Computed values

Crystal  Case  Functional  Remark  Result
single hydrogen atom at an oxygen vacancy site in amorphous In-Ga-Zn oxide, cation ratio In:Ga:Zn = 1:1:2  mean over 3 sites with 1 Ga + 2 Zn around the site  DFT-HSE06  a learned potential made the glass; not checked against measurements  easiest single-hop barrier for conversion of metal-bound hydrogen to hydroxyl, charge state +1 1.27 eV; Ea,min of a single metal-to-metal H hop, q = +1 1.78 eV
O vacancy with one H inside, in amorphous GaZnO (cation ratio Ga:Zn = 2:1)  mean over 4 sites with 2 Ga + 2 Zn around the site  DFT-HSE06  a learned potential made the glass; not checked against measurements  easiest single-hop barrier for conversion of metal-bound hydrogen to hydroxyl, charge state +1 1.27 eV; Ea,min of a single metal-to-metal H hop, q = +1 2.25 eV
hydrogen interstitial (H_i) in amorphous In-Ga oxide with In:Ga = 1:2  mean over 9 sites with 1 In + 1 Ga around the hydroxyl's O  DFT-HSE06  a learned potential made the glass; not checked against measurements  lowest single-hop barrier, charge +1, proton hopping to another O 0.85 eV
oxygen vacancy in 2:1:1 amorphous In-Ga-Zn oxide (In:Ga:Zn cation ratio)  mean over sites  DD-PBE0  a learned potential made the glass; not checked against measurements; in r2SCAN it would probably ionise first at most sites; a larger cell would probably lower r2SCAN's barrier at most sites  smallest single-jump barrier for the vacancy to move, charge 0 2.04 eV
H at an interstitial site in low-density amorphous InGaZnO₄, ρ = 5.53 g cm⁻³  mean over sites  HISS  a learned potential made the glass; not checked against measurements  lowest single-hop barrier, charge +1, proton hopping to another O 0.74 eV
oxygen vacancy in amorphous gallium–zinc oxide (Ga:Zn atomic ratio 1:1)  mean over sites  DFT-r2SCAN  a learned potential made the glass; not checked against measurements  smallest single-jump barrier for the vacancy to move, charge +2 0.75 eV
an O vacancy holding two H in amorphous In-Ga-Zn oxide (In:Ga:Zn = 2:3:1)  mean over sites  HISS  a learned potential made the glass; not checked against measurements  smallest single-jump barrier from two H on metal atoms to one on a metal and one in an OH group in the 0 charge state 1.67 eV
O vacancy holding two H in amorphous In-Ga oxide (In:Ga = 3:1)  mean over sites  HSE06 (relaxed in HSE06)  a learned potential made the glass; not checked against measurements; in r2SCAN it would probably ionise first at some sites  Ea,min of a single metal-to-metal H hop, q = 0 0.79 eV
interstitial H in amorphous In-Zn oxide (In:Zn = 2:1)  mean over 3 sites with 2 Zn around the site  DFT-HSE06  a learned potential made the glass; not checked against measurements; in r2SCAN it would probably ionise first at some sites; a larger cell would probably lower r2SCAN's barrier at some sites  Ea,min of a single metal-to-metal H hop, q = -1 1.44 eV
one H trapped in an O vacancy in amorphous In₂O₃  mean over sites  HISS  a learned potential made the glass; not checked against measurements; in r2SCAN it would probably ionise first at most sites  Ea,min of a single metal-to-metal H hop, q = +1 1.90 eV
oxygen vacancy in amorphous indium–gallium oxide (In:Ga atomic ratio 2:1)  mean over sites  HISS  a learned potential made the glass; not checked against measurements  smallest single-jump barrier for the vacancy to move, charge +2 0.61 eV
single hydrogen atom at an oxygen vacancy site in amorphous In-Ga-Zn oxide, cation ratio In:Ga:Zn = 1:3:2  mean over 3 sites with 3 Ga around the site  DFT-HSE06  a learned potential made the glass; not checked against measurements  easiest single-hop barrier for conversion of metal-bound hydrogen to hydroxyl, charge state +1 1.32 eV; Ea,min of a single metal-to-metal H hop, q = +1 1.91 eV
H at an interstitial site in amorphous In-Ga-Zn oxide (In:Ga:Zn = 3:1:1 at. ratio)  mean over sites  DFT-HSE06  a learned potential made the glass; not checked against measurements; only 6 of 32 sites gave a value; a larger cell would probably lower r2SCAN's barrier at most sites  easiest single-hop barrier for conversion of metal-bound hydrogen to hydroxyl, charge state -1 0.77 eV
H at an interstitial site in amorphous In-Ga-Zn oxide (In:Ga:Zn = 2:1:2 at. ratio)  mean over sites  HISS  a learned potential made the glass; not checked against measurements; only 4 of 28 sites gave a value; in r2SCAN it would probably ionise first at some sites; a larger cell would probably lower r2SCAN's barrier at most sites  easiest single-hop barrier for conversion of metal-bound hydrogen to hydroxyl, charge state -1 1.82 eV
H at an interstitial site in amorphous In-Ga-Zn oxide (In:Ga:Zn = 3:1:2 at. ratio)  mean over sites  DFT-HSE06  a learned potential made the glass; not checked against measurements; only 8 of 28 sites gave a value; in r2SCAN it would probably ionise first at some sites; a larger cell would probably lower r2SCAN's barrier at most sites  easiest single-hop barrier for conversion of metal-bound hydrogen to hydroxyl, charge state -1 1.27 eV
an O vacancy holding one H in amorphous In-Zn oxide (In:Zn = 5:1)  mean over 3 sites with 3 In around the site  DFT-HSE06  a learned potential made the glass; not checked against measurements; in r2SCAN it would probably ionise first at most sites  Ea,min of a single metal-to-metal H hop, q = +1 1.23 eV